Computed values

Formula	Case	Theory	Remark	BE(Cu 2p3/2) relative to E$_{vac}$ of the surface prior to adsorption (single-line experimental calibration) [eV]
bare Cu2O(111)	surface Cu atom (bonded to O; 0.9 Å below the adsorbate-free surface's top heavy atom; one of 4 alike) beside reacted GaMe3 (split into C2H6Ga (on O) and CH3O (with O from the slab, with no bond to the surface)), coverage 0.81 per nm²	PBEsol ΔSCF on r2SCAN+rVV10 geometries	its lab check passed, but had no case like this; another termination may be more stable; the surface is metastable, as it has a lower form; includes a rearrangement of the slab; its calibration, in a metal, may not carry over; other products may be lower; less sure for a transition metal in a compound	937.42